{"compound": "gaseous PdCpF", "system": "name: (cyclopentadienyl)fluoropalladium", "method": "ωB97M-V//ωB97X-D3(BJ)", "remark": "not checked against measurements; a ground state's spin is unsure", "IE_v [eV]": 8.28, "adiabatic ionization energy (AIE) [eV]": 7.91, "vertical EA [eV]": 1.74, "adiabatic electron affinity Eea [eV]": 2.15}
{"compound": "gaseous GeMe2Br2", "system": "name: dibromodimethylgermane", "method": "r2SCAN-D4//ωB97X-D3(BJ)", "remark": "not checked against measurements", "IE_v [eV]": 9.54, "adiabatic ionization energy (AIE) [eV]": 9.35, "adiabatic electron affinity Eea [eV]": 1.05, "VDE of the anion [eV]": 2.65}
{"compound": "gaseous Mo(NH3)", "system": "name: amminemolybdenum", "method": "B2GP-PLYP-D3(BJ)//ωB97X-D3(BJ)", "remark": "not checked against measurements; a ground state's spin is unsure", "IE_v [eV]": 5.48, "adiabatic ionization energy (AIE) [eV]": 5.28, "vertical EA [eV]": 0.26}
{"compound": "gaseous InMe2(iBu)", "system": "name: isobutyldimethylindium", "method": "ωB97M-V//ωB97X-D3(BJ)", "remark": "not checked against measurements", "IE_v [eV]": 8.59, "adiabatic ionization energy (AIE) [eV]": 7.58, "adiabatic electron affinity Eea [eV]": 0.27, "VDE of the anion [eV]": 1.02}
{"compound": "gaseous ZrCl4(py)", "system": "name: tetrachloro(pyridine)zirconium", "method": "PBE0-D3(BJ)//ωB97X-D3(BJ)", "remark": "not checked against measurements", "IE_v [eV]": 9.97, "adiabatic ionization energy (AIE) [eV]": 9.32, "vertical EA [eV]": 1.19, "adiabatic electron affinity Eea [eV]": 1.57, "VDE of the anion [eV]": 2.30}
{"compound": "gaseous MoCl(CO)2", "system": "name: dicarbonylchloromolybdenum", "method": "CCSD(T)//ωB97X-D3(BJ)", "remark": "not checked against measurements; a ground state's spin is unsure", "IE_v [eV]": 8.44, "adiabatic ionization energy (AIE) [eV]": 7.92, "vertical EA [eV]": 2.16, "adiabatic electron affinity Eea [eV]": 2.57}
{"compound": "gaseous YF2", "system": "name: yttrium difluoride", "method": "CCSD(T)//ωB97X-D3(BJ)", "remark": "not checked against measurements", "IE_v [eV]": 6.58, "vertical EA [eV]": 1.31, "adiabatic electron affinity Eea [eV]": 1.35, "VDE of the anion [eV]": 1.40}
{"compound": "gaseous Zn(OEt)2", "system": "name: diethoxozinc", "method": "B2GP-PLYP-D3(BJ)//ωB97X-D3(BJ)", "remark": "not checked against measurements", "IE_v [eV]": 9.69, "adiabatic ionization energy (AIE) [eV]": 9.26, "adiabatic electron affinity Eea [eV]": 0.39, "VDE of the anion [eV]": 1.71}